First-principles data

DFT (r2SCAN) run on an O vacancy near the interface of Al2SiO5 on GaN(0001), 4.8 Å into the amorphous Al2SiO5 from interface 2, the N face, (000-1), of GaN against Al2SiO5, at a site bonded to 3 Al, Fermi level at the VBM of GaN, against O2 molecules (remark: one site in one model; not checked against measurements) finished: formation energy for a defect charge of +1 = 3.95 eV
r²SCAN ΔSCF run on amorphous Ga2O3 (a-Ga2O3), Ga atom (neighbours O at 1.86, 1.96, 1.98 and 2.14 Å; H at 1.62 Å; nearest metal Ga at 3.07 Å; 1.62 Å from the defect) at interstitial H (charge -1; as H on metal; nearest metals Ga at 1.6 Å, Ga at 1.9 Å, Ga at 2.9 Å, Ga at 3.0 Å and Ga at 3.4 Å) (remark: not checked against measurements; a learned potential made the glass; usually not the lowest form at this charge; includes a lasting rearrangement of the glass; without the cell's charged background, about 0.2 eV higher per unit of positive charge) finished: Ga 2p core-level shift (CLS) from the mean Ga binding energy in the pristine film = -0.34 eV
r²SCAN+rVV10//rev-vdW-DF2 run on the reaction Ru(acac)3* → Ru(acac)2* + acac* on Al/Ru-terminated RuAl(110), acac: acetylacetonate (remark: the same calculation in rev-vdW-DF2 missed its lab check; the slab's lower magnetic state isn't used) finished: barrier height from the adsorbed reactant to the transition state = 0.37 eV, TS energy vs. gas-phase reactant = -4.04 eV
DFT (r2SCAN) run on ordered Hf0.5Zr0.5O2 (Pc), Al_Hf-Ti_Hf pair, atomically ordered alloy, global-minimum geometry for each charge state q (remark: the pair may not be bound; not checked against measurements) finished: (2-/3-) defect level above the top of the valence band = 4.34 eV, pressure coefficient of the (-2/-3) charge transition level with respect to the valence band edge = 17 meV/GPa, pressure coefficient of the energy separation from the (-2/-3) level up to the CBM = -4 meV/GPa
HSE06 + transition-state theory with a kT/h prefactor run on oxygen vacancy near the interface between amorphous Al2O3 and ZnO(11-20), 5.5 Å into the ZnO from interface 1, total charge 0, reaction: the O vacancy + H2 → 2 H on its cations (remark: one path at one site in one model; not checked against measurements) finished: log10(k_forward [s⁻¹]), ZPE included, at 125 °C = 8.3, log10(k_forward [s⁻¹]), ZPE included, at 400 °C = 10.4, decadic logarithm of the ZPVE-corrected rate constant of the reverse reaction in s⁻¹ at 125 °C = -6.6, decadic logarithm of the ZPVE-corrected rate constant of the reverse reaction in s⁻¹ at 400 °C = 1.6
RPBE on r²SCAN geometries run on TaC (Fm-3m), K diffusion via vacancies, substituting for Ta, as a complex with a vacant Ta site (remark: the same calculation in r2SCAN missed its lab check) finished: diffusion activation energy at constant vacancy concentration = 5.18 eV
DFT (r2SCAN) run on zinc-blende ZnSe, point defect Ti_Zn, charge state +2 finished: q_Bader(Se) averaged over 4 atoms 2.4 Å from the defect center = -0.86 e, q_Bader(Zn) averaged over 11 atoms 4.1 Å from the defect center = 0.80 e
DFT-PBEsol run on α-cristobalite SiO2(101) with a single-silanol density of 4.9 nm⁻², band of the antisymmetric N-C stretch of CH3 bonded to N (mixed with the rock of CH3 bonded to N; 3 modes per cell) at the reacting site after the step O-H* + Mo(NMe2)4 → O-Mo(NMe2)3* + HNMe2, cell covering 1.6 square nanometres (remark: the product may have lower forms) finished: mean internuclear distance r of the bonds taking part in the stretch = 1.456 Å
ωB97M-V/C-PCM//B3LYP-D4 run on the aqueous oxidation of the Ge-Ge bond of GeH2(GeH3)-GeH3 (a cluster model of germanium) by H2O2 with HF, 3 further explicit waters, etchant at 1 mol/L, its parts already together, one-step oxidation (remark: this method missed its lab check; B3LYP-D4 and ωB97M-V disagree, so the saddle may be misplaced; probably too high, as this functional overestimates saddles with a long O-O bond; ωB97M-V's barriers for Ge and SiGe are far above those from measured etch rates) finished: log10 of the Eyring rate constant per bond (s⁻¹) at 25 °C and 1 M preassociated etchant = -16.7
r²SCAN+rVV10 run on InGaZnO4 (amorphous, surface OH: 6.9 nm⁻²), loss peak (mostly the antisymmetric C-H stretch of CH3 bonded to Si) in the infrared difference spectrum (after less before, reacting groups only, field normal to the surface, 20 cm-1 line width) of the step O-H* + O-SiMe2(NMe2)* → (O)2SiMe2* + HNMe2 (earlier: SiMe2(NMe2)2 binds at O-H and loses NMe2 as HNMe2), cell covering 1.2 square nanometres (remark: such values missed their lab check in r2SCAN+rVV10; one small patch, and a learned potential made the glass; the product may have lower forms) finished: harmonic vibrational wavenumber ν̃ = 3087 cm^-1
HSE06-D3(BJ)//r²SCAN+rVV10 run on H-terminated InP(001)-(2×2), reaction GaCl3(g) + H* → GaCl2* + HCl(g) (exchange with a surface group; the molecule's Cl atom bonds to the surface group's H atom, and the rest of the molecule stays on the surface) at a surface P atom, one H adsorbed on each dimer, 1.39 nm² slab cell (remark: not checked against measurements) finished: E_ads before reaction (negative = bound) = -2.09 eV, ΔE_rxn from the separated reactants to the separated products = 0.12 eV, E(adsorbed products) − E(separated reactants), before desorption = -0.30 eV, product desorption energy = 0.42 eV
r²SCAN+rVV10//rev-vdW-DF2 run on cyclo[CCH2CH2CHCHCH2CHCH]_ads → cyclo[CCH2CH2CHCCH2CHCH]_ads + H_ads at the rhodium (100) surface (remark: the same calculation in rev-vdW-DF2 missed its lab check) finished: barrier height from the adsorbed reactant to the transition state = 0.28 eV